Task: estimate the rev-vdW-DF2 result for an ordered monolayer of the amine C6H7N (R-NH2 → RNH2*, R = phenyl) on pristine Ta-terminated θ-TaN (0001) surface (4.48 molecules per nm², 2 per cell) (remark: not checked against measurements).
Answer: surface work function prior to functionalisation 5.28 eV